First-principles data

Calculations on [Fe(C2H5NO2)(OH)(H2O)4]²⁺(aq) (octahedral, sextet, ligand bound by 1 carboxyl O, protonated at amine N; ligand, in any protonation state: glycinate) with B3LYP-D4/C-PCM with no outer waters yield a bond length from Fe to the ligand's carboxyl O of 2.015 Å, a bond length from Fe to hydroxide of 1.841 Å, a shortest bond length from Fe to water of 2.075 Å and a longest bond length from Fe to water of 2.203 Å.

Calculations on aqueous [Fe(C7H3NO4)(H2O)3]⁺ (distorted octahedral, sextet, ligand bound by 2 carboxyl O and 1 ring N; ligand, in any protonation state: dipicolinate) with B3LYP-D4/C-PCM with no outer waters yield a bond length from Fe to the ligand's carboxyl O of 2.000 Å, a bond length from Fe to the ligand's ring N of 2.068 Å, a shortest bond length from Fe to water of 2.067 Å and a longest bond length from Fe to water of 2.082 Å.

Calculations on aqueous [Fe(C6H4NO2)(H2O)4]²⁺ (octahedral, sextet, ligand bound by 1 carboxyl O and 1 ring N; ligand, in any protonation state: picolinate) with B3LYP-D4/C-PCM with no outer waters yield a bond length from Fe to the ligand's carboxyl O of 1.935 Å, a bond length from Fe to the ligand's ring N of 2.109 Å, a shortest bond length from Fe to water of 2.065 Å and a longest bond length from Fe to water of 2.076 Å.

Calculations on aqueous-phase [Fe(C4H5O4)(OH)(H2O)4]+ (octahedral, sextet, ligand bound by 1 carboxyl O, protonated at carboxyl O; ligand, in any protonation state: succinate) with B3LYP-D4/C-PCM with no outer waters yield a bond length from Fe to the ligand's carboxyl O of 1.965 Å, a bond length from Fe to hydroxide of 1.846 Å, a shortest bond length from Fe to water of 2.110 Å and a longest bond length from Fe to water of 2.170 Å.